Computed values

- Cu$_7$Al (space group Fm-3m, No. 225), neutral Cu vacancy (VCu) (next to 12 Cu), 32-atom cell: r2SCAN mean outward relaxation of the nearest neighbours around the defect -0.027 Å, maximum atomic displacement in the host lattice 0.027 Å
- ordered W$_{0.6}$Mo$_{0.4}$S$_2$, neutral W on the Mo site (WMo) (site 1 of 2) in a sheet, 30-atom cell: BLYP E$_{vac}$ − E$_{VBM}$ 5.46 eV
- rock-salt InAs (space group Fm-3m), (001) surface, 11.3 Å film: vdW-DF-cx (remark: doubtful) electronic density of states near the Fermi level (within about 0.2 eV) 0.549 states/eV per atom
- Ba$_3$Au$_3$Ag$_2$(110) (space group Cmcm, No. 63), 8.8 Å film: HSE03 (remark: doubtful: it includes the strain energy of another functional's geometry) γ$_{surf}$ 0.53 J m⁻²
- Ti$_5$Fe$_4$Ga (space group P4/mmm, No. 123): r2SCAN heat of formation -0.26 eV/atom
- ordered Sc$_{0.1}$Ga$_{0.1}$Al$_{0.8}$N (space group Cm, No. 8): PBEsol (remark: doubtful: it relaxed to a cell whose proportions differ from the given one's by over 8%) harmonic mean of the directional hole effective masses 2.695 m₀, mixing energy relative to GaAl$_4$N$_5$ and ScAl$_4$N$_5$ in the Imm2 structure 3.946 meV/atom
- LaH$_2$Cl (space group R-3m, No. 166), isolated sheet, 1 layer: LDA EA 4.22 eV
- AgNCO (space group P2$_1$/m, No. 11), Ag-site As (AsAg), 1 in 8: DD-PBE0 calculated energy separation between the highest filled and lowest empty states 2.544 eV, net magnetic moment of the simulation cell (spin only) 2 μB, maximum spin magnetic moment on a single atom 0.656 μB
- FeCuO (space group P4/nmm, No. 129), isolated sheet, 2 layers: optB86b-vdW (remark: not the ground state) net magnetic moment μ 1.08 μ_B/atom
- La2Pd2O5 (space group P42/m): TASK calculated energy gap 1.59 eV
- ordered In$_{0.6}$Ga$_{0.4}$N (space group Cm, No. 8), neutral native N interstitial (N$_{\mathrm{i}}$), 30-atom cell: r²SCAN+D3(BJ) (remark: doubtful: the moment doesn't fit the electron count, so bands are partly filled on this k-mesh) net magnetic moment of the simulation cell (spin only) 1.125 μB, maximum spin magnetic moment on a single atom 0.216 μB
- IrAl$_6$Si$_2$ (space group P31m, No. 157), Ir-site Ag (AgIr), 1 in 6: SCAN (remark: doubtful) electronic density of states near the Fermi level (within about 0.4 eV) 0.264 states/eV per atom
- Au$_3$In$_4$Sb$_2$(010) (space group Immm, No. 71), 9.4 Å film: r2SCAN electron work function 4.48 eV
- cubic Zr$_2$C(001), 7.0 Å film: r²SCAN+SOC γ$_{surf}$ 1.84 J m⁻²
- In$_2$AlAs$_3$ (space group P6$_3$mc, No. 186): HSEsol calculated largest gap near E$_F$ 0.905 eV, calculated energy separation between the highest filled and lowest empty states 0.905 eV
- AuAgIn (space group I4mm), (110) surface, 4.5 Å film: HSE06 calculated energy gap 0.00 eV
- Cu$_5$Si$_2$S$_7$ (space group P1, No. 1), Cu-site Ag (AgCu) (site 3 of 3), 1 in 10: PET-OMat-S (machine-learned potential) substitution energy 0.51 eV
- CdInAlSe$_4$ (space group I-4, No. 82), Se-site Cl (ClSe), 1 in 20: LDA (remark: doubtful: it includes the strain energy of another functional's geometry) substitution energy 0.12 eV
- VTaNbC$_3$(110) (space group I4mm, No. 107), 4.4 Å film: r2SCAN avg. NN distance r$_{NN}$ 2.079 Å, slab thickness between the outermost nuclei 2.232 Å, min. internuclear distance 2.013 Å
- ZrCoSi(100) (space group Pnma, No. 62), 16.0 Å film: PBEsol γ$_{surf}$ 2.56 J m⁻²
- SiO2 (space group P1): TPSSh calculated largest gap near E$_F$ 7.098 eV, calculated energy separation between the highest filled and lowest empty states 7.098 eV [lab value: SiO2 (phase not stated): band gap = 9.0 eV (300 K)]
- Fe$_2$Ge (space group I4/mmm, No. 139): r2SCAN lattice parameter a 3.132 Å, lattice constant c 7.768 Å, mass density 8.031 g/cm3, avg. NN distance r$_{NN}$ 2.548 Å, min. internuclear distance 2.541 Å
- ordered Ga$_{0.625}$Al$_{0.375}$As$_{0.25}$Sb$_{0.75}$ (space group Pm, No. 6), neutral Ga on the Sb site (GaSb) (site 6 of 6), 32-atom cell, from the pure elements: r²SCAN+rVV10 (remark: doubtful: it includes the strain energy of another functional's geometry) formation enthalpy 1.26 eV
- ordered Zr$_{0.5}$Ti$_{3.5}$AuAg (space group I4mm, No. 107): EAM (force field) (remark: doubtful: it relaxed to a cell whose proportions differ from the given one's by over 8%) average volume per atom 18.4 A^3/atom